At the DFT-PBEsol level, Cd<sub>2</sub>MgTe<sub>3</sub> (P3m1) shows a wavenumber of the lowest-lying optical phonon at the Brillouin zone centre (negative if imaginary) of 26.08 cm-1.